Compound & Case & Theory & Remark & Result \\
\hline
SiO2 on Si0.5Ge0.5(001) strained to Si & Si dangling bond (backed by two Si and one Ge, a centre of the Pb family) near the interface, 0.9 Å into the Si0.5Ge0.5 from interface 1, total charge 0, reaction: Si• + HCl → Si-Cl + H & r²SCAN+rVV10 + transition-state theory with a kT/h prefactor & one path at one site in one model; a route with other bond changes is lower; the released atom ends up bonded, not free; not checked against measurements & log10 k$_{f}$ (k$_{f}$ in s⁻¹, ZPE-corrected) at 125 °C 7.1; log10 k$_{f}$ (k$_{f}$ in s⁻¹, ZPE-corrected) at 400 °C 9.7 \\
germanium dangling bond with two Si back-bonds and one Ge back-bond near the SiO$_{2}$/Si$_{0.25}$Ge$_{0.75}$(001) interface, Si$_{0.25}$Ge$_{0.75}$ relaxed & 0.9 Å into the Si0.25Ge0.75 from interface 1, total charge 0, reaction: Ge-H + H2O → Ge-OH + H2 & r²SCAN+rVV10 + transition-state theory with a kT/h prefactor & one path at one site in one model; an end point may not be fully relaxed; the reactants have a lower arrangement; not checked against measurements & log10 k$_{f}$ (k$_{f}$ in s⁻¹, ZPE-corrected) at 125 °C -8.7; log10 k$_{f}$ (k$_{f}$ in s⁻¹, ZPE-corrected) at 400 °C 0.3 \\
silicon dangling bond with three oxygen back bonds near the interface between SiO$_{2}$ and Si(001) (model 3) & 3.6 Å into the amorphous SiO2 from interface 2, total charge 0, reaction: Si-H + H2O → Si-OH + H2 & HISS + transition-state theory with a kT/h prefactor & one path at one site in one model; an end point may not be fully relaxed; not checked against measurements & log10 k$_{f}$ (k$_{f}$ in s⁻¹, ZPE-corrected) at 125 °C -6.7; log10 k$_{f}$ (k$_{f}$ in s⁻¹, ZPE-corrected) at 400 °C 1.5; log10(k$_{reverse}$ [s⁻¹]) at 125 °C, incl. ZPE -17.3; log10(k$_{reverse}$ [s⁻¹]) at 400 °C, incl. ZPE -4.7 \\
unbroken, regular Si-O bond in the vicinity of the a-HfO$_{2}$-on-a-SiO$_{2}$ interface (model no. 2) & 0.7 Å into the amorphous SiO2 from interface 1, total charge 0, reaction: Si-O + H2 → Si-H + H-O & r²SCAN+rVV10 + transition-state theory with a kT/h prefactor & one path at one site in one model; an end point may not be fully relaxed; may include a change elsewhere in the stack; not checked against measurements & log10 k$_{f}$ (k$_{f}$ in s⁻¹, ZPE-corrected) at 125 °C -22.4; log10 k$_{f}$ (k$_{f}$ in s⁻¹, ZPE-corrected) at 400 °C -7.8; log10(k$_{reverse}$ [s⁻¹]) at 125 °C, incl. ZPE 6.3; log10(k$_{reverse}$ [s⁻¹]) at 400 °C, incl. ZPE 9.3 \\
normal Si-O bond in the near-interface region of the Al$_{2}$O$_{3}$/4H-SiC(0001) stack & 0.0 Å into the amorphous Al2O3 from interface 1, the Si face, (0001), of 4H-SiC against Al2O3, total charge 0, reaction: Si-O + H2 → Si-H + H-O & r²SCAN+rVV10 + transition-state theory with a kT/h prefactor & one path at one site in one model; not checked against measurements & log10 k$_{f}$ (k$_{f}$ in s⁻¹, ZPE-corrected) at 125 °C -17.8; log10 k$_{f}$ (k$_{f}$ in s⁻¹, ZPE-corrected) at 400 °C -5.0; log10(k$_{reverse}$ [s⁻¹]) at 125 °C, incl. ZPE -0.4; log10(k$_{reverse}$ [s⁻¹]) at 400 °C, incl. ZPE 5.3 \\
SiO2 on Si0.75Ge0.25(001) strained to Si & Si dangling bond (backed by two Si and one Ge, a centre of the Pb family) near the interface, 0.9 Å into the Si0.75Ge0.25 from interface 1, total charge 0, reaction: Si-H + H2S → Si-SH + H2 & r²SCAN+rVV10 + transition-state theory with a kT/h prefactor & one path at one site in one model; the reactants have a lower arrangement; not checked against measurements & log10 k$_{f}$ (k$_{f}$ in s⁻¹, ZPE-corrected) at 125 °C -0.3; log10 k$_{f}$ (k$_{f}$ in s⁻¹, ZPE-corrected) at 400 °C 5.3 \\
a Si dangling bond (backed by two Si and one O) near the interface of HfSiO4 on Si(001) & 0.7 Å into the Si from interface 1, the upper (001) face of Si against HfSiO4, total charge 0, reaction: Si-H → bare Si + H in a nearby bond & r²SCAN + transition-state theory with a kT/h prefactor & one path at one site in one model; the same calculation in HSE06 missed its lab check & log10 k$_{f}$ (k$_{f}$ in s⁻¹, ZPE-corrected) at 125 °C -21.9; log10 k$_{f}$ (k$_{f}$ in s⁻¹, ZPE-corrected) at 400 °C -7.4; log10(k$_{reverse}$ [s⁻¹]) at 125 °C, incl. ZPE 3.0; log10(k$_{reverse}$ [s⁻¹]) at 400 °C, incl. ZPE 7.3 \\
regular Si-O bond near the interface of Si$_{4}$O$_{5}$N$_{2}$ on Si(001) & 1.4 Å into the amorphous Si4O5N2 from interface 1, total charge 0, reaction: among the atoms of Si-O + H2O, a step that breaks O-H and forms Si-O and O-H & r²SCAN + transition-state theory with a kT/h prefactor & one path at one site in one model; a more direct path may be much lower; not checked against measurements & log10 k$_{f}$ (k$_{f}$ in s⁻¹, ZPE-corrected) at 125 °C -10.1; log10 k$_{f}$ (k$_{f}$ in s⁻¹, ZPE-corrected) at 400 °C -0.5; log10(k$_{reverse}$ [s⁻¹]) at 125 °C, incl. ZPE 1.5; log10(k$_{reverse}$ [s⁻¹]) at 400 °C, incl. ZPE 6.4 \\
N DB with two Si back bonds near the Si$_{3}$N$_{4}$/(001) Si interface & 3.0 Å into the amorphous Si3N4 from interface 1, total charge 0, reaction: N-H + H′2 → N-H′ + HH′ & HSE06 + transition-state theory with a kT/h prefactor & one path at one site in one model; not checked against measurements & log10 k$_{f}$ (k$_{f}$ in s⁻¹, ZPE-corrected) at 125 °C -12.8; log10 k$_{f}$ (k$_{f}$ in s⁻¹, ZPE-corrected) at 400 °C -2.1 \\
regular Ga-O bond in the near-interface region of Al$_{2}$O$_{3}$ on the (0001) surface of GaN & 0.1 Å into the amorphous Al2O3 from interface 1, the Ga face, (0001), of GaN against Al2O3, total charge 0, reaction: among the atoms of Ga-O + HF, a step that breaks Ga-O, Al-F, O-H and Al-F and forms Ga-F, O-H, O-Al and O-Al & r²SCAN+rVV10 + transition-state theory with a kT/h prefactor & one path at one site in one model; a more direct path may be much lower; not checked against measurements & log10 k$_{f}$ (k$_{f}$ in s⁻¹, ZPE-corrected) at 125 °C -11.4; log10 k$_{f}$ (k$_{f}$ in s⁻¹, ZPE-corrected) at 400 °C -1.2; log10(k$_{reverse}$ [s⁻¹]) at 125 °C, incl. ZPE 5.5; log10(k$_{reverse}$ [s⁻¹]) at 400 °C, incl. ZPE 8.8 \\
an N vacancy near the interface of SiO2 on the polar faces of GaN & 0.7 Å into the GaN from interface 2, the N face, (000-1), of GaN against SiO2, total charge +1, reaction: among the atoms of the N vacancy + H2, a step that breaks Ga-H and Si-H and forms Ga-H and Si-H & HSE06 + transition-state theory with a kT/h prefactor & one path at one site in one model; a more direct path may be much lower; not checked against measurements & log10 k$_{f}$ (k$_{f}$ in s⁻¹, ZPE-corrected) at 125 °C 1.7; log10 k$_{f}$ (k$_{f}$ in s⁻¹, ZPE-corrected) at 400 °C 6.5 \\
a Si dangling bond (backed by three N) near the interface of Si3N4 on GaN(1-100) & 4.5 Å into the amorphous Si3N4 from interface 1, total charge 0, reaction: Si• + H2 → Si-H + H & LC-ωPBE + transition-state theory with a kT/h prefactor & one path at one site in one model; the released atom ends up bonded, not free; not checked against measurements & log10 k$_{f}$ (k$_{f}$ in s⁻¹, ZPE-corrected) at 125 °C 8.3; log10 k$_{f}$ (k$_{f}$ in s⁻¹, ZPE-corrected) at 400 °C 10.4 \\